Simulation summary

Calculations on monoclinic NbVB6 (space group #8) with SOGGA yield a formation energy per atom of -0.5 eV/atom.

Calculations on tetragonal ordered NiNbSi1.5Ge0.5 (space group #99) with GGA-PBEsol yield a formation energy per atom of -0.3 eV/atom.

With HSE, we obtain for Sr2HfNbSe6 (space group P4/mmm) (remark: doubtful: it includes the strain energy of another functional's geometry) a formation energy per atom of -1.4 eV/atom.

Calculations on hexagonal Sr4PdCuZn2 (space group #187) with r2SCAN+D3(BJ) yield a formation energy per atom of -0.3 eV/atom.

Calculations on triclinic C7H6FN3O4S2 (space group #1) with rVV10 yield a formation energy per atom of -0.4 eV/atom.

With vdW-DF-C09, we obtain for tetragonal ordered PbS0.25Se0.25Te0.5 (space group #123) (remark: doubtful: it includes the strain energy of another functional's geometry) a formation energy per atom of -0.5 eV/atom.

Calculations on AgGaSe2 (space group Aem2) with MACE-MPA-0 (machine-learned potential) yield a formation energy per atom of -0.4 eV/atom. As measured, AgGaSe2 (I-42d) has a formation enthalpy of -239.4 kJ/mol (298 K, EMF).

With GGA-PBEsol, we obtain for orthorhombic Ca4HgTe4S (space group #71) a formation energy per atom of -1.3 eV/atom.

With LDA, we obtain for monoclinic SrHfFe4Ge4 (space group #12) (remark: doubtful: it includes the strain energy of another functional's geometry) a formation energy per atom of -0.3 eV/atom.

With GGA-PBEsol, we obtain for NiAg4 (space group Immm) a formation energy per atom of 0.1 eV/atom.

Calculations on tetragonal In2GeS4 (space group #119) with r²SCAN yield a formation energy per atom of -0.5 eV/atom.

Calculations on trigonal Sb5AlN3As3 (space group #156) with r2SCAN+D3(BJ) (remark: doubtful: it includes the strain energy of another functional's geometry) yield a formation energy per atom of 0.3 eV/atom.

Calculations on tetragonal HfTaGe (space group #129) with RPA@r2SCAN yield a formation energy per atom of -0.6 eV/atom.

With MS0, we obtain for MnGeS4 (space group C2/m) (remark: doubtful: it includes the strain energy of another functional's geometry) a formation energy per atom of -0.5 eV/atom.

With TM, we obtain for CdAlF5 (space group Immm) a formation energy per atom of -3.0 eV/atom.

Calculations on monoclinic HfNbGaC (space group #6) with r²SCAN yield a formation energy per atom of -0.8 eV/atom.

With N12, we obtain for trigonal HfZrPtS6 (space group #156) (remark: doubtful: it includes the strain energy of another functional's geometry) a formation energy per atom of -1.1 eV/atom.

With GGA-PBEsol, we obtain for Hf3Zr3PtPd (space group R3) a formation energy per atom of -0.4 eV/atom.

Calculations on orthorhombic Hf3GaN2 (space group #71) with r²SCAN yield a formation energy per atom of -1.2 eV/atom.

Calculations on orthorhombic MgMnRu4Ga2 (space group #71) with PET-OMat-S (machine-learned potential) yield a formation energy per atom of -0.2 eV/atom.

Calculations on tetragonal TiW2Mn (space group #129) with vdW-DF (remark: doubtful: it includes the strain energy of another functional's geometry) yield a formation energy per atom of -0.1 eV/atom.

Calculations on tetragonal Sr2ZrNi3Sb4 (space group #115) with AM05 yield a formation energy per atom of -0.6 eV/atom.

Calculations on trigonal TiMnTe4 (space group #164) with BEEF-vdW yield a formation energy per atom of -0.4 eV/atom.

With PBEsol+D3(BJ), we obtain for trigonal LiCu2F6 (space group #150) (remark: doubtful: it includes the strain energy of another functional's geometry) a formation energy per atom of -1.7 eV/atom.